When trigonal La3AgAl3Ge2 in #157 is calculated with r²SCAN, the density of states within about 0.4 eV of the Fermi energy is 0.429 states/eV per atom. We ran r²SCAN on iron incorporated on the gallium sublattice (site 4 of 6) in monoclinic Ga6N3As2Sb in #8 (sublattice concentration 1/18) and found that its density of states within about 0.4 eV of the Fermi energy is 0.061 states/eV per atom, its spin polarisation near the Fermi level is -27.75 %, its total spin moment m_s of the cell is 3.757 Bohr magnetons and its maximum local spin moment is 3.237 Bohr magnetons. We ran r²SCAN on tetragonal ScPd2Ag in #123 and found that its density of states within about 0.4 eV of the Fermi energy is 0.476 states/eV per atom. We ran optB88-vdW on tetragonal NbPt12Al3 in #123 and found that its density of states within about 0.4 eV of the Fermi energy is 0.461 states/eV per atom. We ran HSE06 on a neutral Cu vacancy in Pt3CuAl2 in P4/mmm (24-atom cell) and found that its density of states within about 0.4 eV of the Fermi energy is 0.235 states/eV per atom. When orthorhombic Mg2Cu5Ga4 in #69 is calculated with PBEsol, the density of states within about 0.4 eV of the Fermi energy is 0.274 states/eV per atom. We ran LDA on monoclinic CaIrO4 in #14 and found that its density of states within about 0.4 eV of the Fermi energy is 0.754 states/eV per atom and its maximum local spin moment is 0.000 Bohr magnetons. We ran PBEsol on a neutral platinum vacancy (site 1 of 7) in orthorhombic Fe3Pt13 in #38 (cell size N_atoms = 32) and found that its density of states within about 0.4 eV of the Fermi energy is 1.072 states/eV per atom, its spin polarisation near the Fermi level is -11.21 %, its total spin moment m_s of the cell is 26.14 Bohr magnetons and its maximum local spin moment is 3.209 Bohr magnetons. When phosphorus incorporated on the carbon sublattice (next to 1 Mo and 3 Si) in rhombohedral WMoSi3C5 in #160 (sublattice concentration 1/20) is calculated with HSE06, the density of states within about 0.4 eV of the Fermi energy is 0.271 states/eV per atom. We ran r2SCAN+D3(BJ) on Pd5Si in Cmcm and found that its density of states within about 0.4 eV of the Fermi energy is 0.635 states/eV per atom. When tetragonal SrPd4In6 in #121 is calculated with r2SCAN+SOC, the density of states within about 0.4 eV of the Fermi energy is 0.422 states/eV per atom. We ran rVV10 on Sb substituting for Te in SnMoSe3Te in P3m1 (1 in 4) and found that its density of states within about 0.4 eV of the Fermi energy is 0.385 states/eV per atom. We ran optB88-vdW on a neutral Ga interstitial in YPdGa2Al4 in P4/mmm (32-atom cell) and found that its density of states within about 0.4 eV of the Fermi energy is 0.259 states/eV per atom. When tungsten incorporated on the niobium sublattice in anti-NiAs-type NbN (sublattice concentration 1/18) is calculated with r2SCAN+rVV10, the density of states within about 0.4 eV of the Fermi energy is 0.154 states/eV per atom. When a neutral indium antisite on the rhodium site in tetragonal YRhInGa4 in #123 (cell size N_atoms = 28) is calculated with HSE06, the density of states within about 0.4 eV of the Fermi energy is 0.300 states/eV per atom. We ran PBEsol on CsCl-type RhIn in Pm-3m and found that its density of states within about 0.4 eV of the Fermi energy is 0.505 states/eV per atom. When orthorhombic ZrIrGa2 in #63 is calculated with HSE06, the density of states within about 0.4 eV of the Fermi energy is 0.362 states/eV per atom. We ran PBEsol on tetragonal Fe3Co in #139 and found that its density of states within about 0.4 eV of the Fermi energy is 0.770 states/eV per atom, its spin polarisation near the Fermi level is 8.71 % and its maximum local spin moment is 2.582 Bohr magnetons. We ran AM05 on antimony incorporated on the aluminum sublattice (site 2 of 2) in D022 VAl3 (sublattice concentration 1/27) (remark: doubtful: the average over energy may be far from the value at the Fermi level itself, and can even change the other way) and found that its density of states within about 0.4 eV of the Fermi energy is 0.474 states/eV per atom. When a neutral ruthenium vacancy (next to 2 Al and 6 Ti) in orthorhombic Ti2Ru3RhAl2 in #25 (cell size N_atoms = 32) is calculated with r2SCAN+rVV10, the density of states within about 0.4 eV of the Fermi energy is 0.376 states/eV per atom. We ran PBEsol on copper incorporated on the germanium sublattice in A15 Mo3Ge (sublattice concentration 1/8) and found that its density of states within about 0.4 eV of the Fermi energy is 0.487 states/eV per atom. We ran PBEsol on a neutral Ba vacancy in BaMg5Ga2 in Immm (32-atom cell) and found that its density of states within about 0.4 eV of the Fermi energy is 0.447 states/eV per atom. When tetragonal MgLa2Sn9 in #123 is calculated with OFR2, the density of states within about 0.4 eV of the Fermi energy is 0.507 states/eV per atom. When niobium incorporated on the scandium sublattice (next to 8 Sc and 4 Zr) in tetragonal MgSc4Zr in #123 (sublattice concentration 1/16) is calculated with HSE06, the density of states within about 0.4 eV of the Fermi energy is 0.932 states/eV per atom. We ran r²SCAN on tetragonal Ba9In4 in #87 and found that its density of states within about 0.4 eV of the Fermi energy is 1.103 states/eV per atom. We ran HSEsol on Ni substituting for Mn (site 1 of 2) in YScMn2CSi2 in Cm (1 in 8) and found that its density of states within about 0.4 eV of the Fermi energy is 0.406 states/eV per atom, its spin polarisation near the Fermi level is 14.12 %, its total spin moment m_s of the cell is 16.49 Bohr magnetons and its maximum local spin moment is 2.751 Bohr magnetons. We ran N12 on monoclinic Mg3HfIn4 in #12 and found that its density of states within about 0.4 eV of the Fermi energy is 0.470 states/eV per atom. When tetragonal Sc2Ti2BiSb in #107 is calculated with r²SCAN, the density of states within about 0.4 eV of the Fermi energy is 1.056 states/eV per atom. We ran PBEsol on nitrogen incorporated on the carbon sublattice (next to 3 V and 3 Zr) in monoclinic Zr3V2C5 in #12 (sublattice concentration 1/15) and found that its density of states within about 0.4 eV of the Fermi energy is 0.385 states/eV per atom. We ran LDA on cubic Ti3Sn in #221 and found that its density of states within about 0.4 eV of the Fermi energy is 1.452 states/eV per atom. We ran r2SCAN+SOC on TiAs in P213 and found that its density of states within about 0.4 eV of the Fermi energy is 0.474 states/eV per atom. When As substituting for Sb (site 1 of 2) in Ca8Sb5Te in I-4 (1 in 10) is calculated with r²SCAN, the density of states within about 0.4 eV of the Fermi energy is 0.461 states/eV per atom.